Simulation summary

| crystal | symmetry | system | functional | remark | formation energy [eV] |
|---|---|---|---|---|---|
| Y3InN2 | P63/mmc, no. 194 | neutral yttrium-on-indium antisite defect, 36-site supercell, all Δμ = 0 relative to the elemental phases | HSE06 | doubtful: it includes the strain energy of another functional's geometry | 2.06 |
| Ge5Si2C | Pm, no. 6 | neutral carbon vacancy, 32-site supercell, all Δμ = 0 relative to the elemental phases | PET-MAD-S 1.6 (machine-learned potential) | - | -0.26 |
| Ba3Rh2BiO9 | P-3m1, no. 164 | neutral oxygen vacancy (next to 1 Rh), 30-site supercell, all Δμ = 0 relative to the elemental phases | r2SCAN | - | 2.11 |
| HfNb5C4 | P-1, no. 2 | neutral carbon vacancy (next to 2 Hf and 4 Nb), 30-site supercell, all Δμ = 0 relative to the elemental phases | r2SCAN | - | 1.96 |
| MnCo6P4 | P-6m2, no. 187 | neutral cobalt vacancy (11-fold site), 33-site supercell, all Δμ = 0 relative to the elemental phases | r2SCAN | - | 0.97 |
| Ga3Al3PAs5 | Pmm2, no. 25 | neutral gallium-on-arsenic antisite defect (next to 4 Al), 24-site supercell, all Δμ = 0 relative to the elemental phases | PET-OMat-S (machine-learned potential) | - | 2.82 |
| Sn5Ge2Si5 | P3m1 | neutral Si-on-Ge antisite (site 2 of 2), 36-atom cell, from the pure elements | PET-OMat-S (machine-learned potential) | - | 0.14 |
| Zr2Ge3SiN8 | Imm2, no. 44 | neutral germanium vacancy (4-fold site), 28-site supercell, all Δμ = 0 relative to the elemental phases | PBEsol | doubtful: the cell, or its vacuum, may be too small for this result | 6.46 |
| Sc2PdGa3 | P63/mmc | neutral Sc vacancy, 36-atom cell, from the pure elements | HSE06 | doubtful: it includes the strain energy of another functional's geometry | 1.70 |
| NbPd14Au | P4/mmm | neutral Pd vacancy (site 1 of 5), 32-atom cell, from the pure elements | HSE06 | doubtful: it includes the strain energy of another functional's geometry | 1.78 |
| TaRu3Si2 | P4/mmm, no. 123 | neutral carbon interstitial defect, 24-site supercell, all Δμ = 0 relative to the elemental phases | vdW-DF3-opt2 | doubtful: it includes the strain energy of another functional's geometry | -0.44 |
| CdHgZn3Te5 | Cm, no. 8 | neutral mercury self-interstitial, 30-site supercell, all Δμ = 0 relative to the elemental phases | HSE06 | - | 1.92 |